DFT results

Hf3Mo9N16 [P2/m] by r2SCAN -> ρ<sub>calc</sub> 8.63 g cm⁻³, E<sub>coh</sub> per atom 6.17 eV/atom, DOS at the Fermi level 0.047 per eV per atom
orthorhombic OsGaAl [Fdd2, No. 43] by r2SCAN -> V/N 13.9 Å³ per atom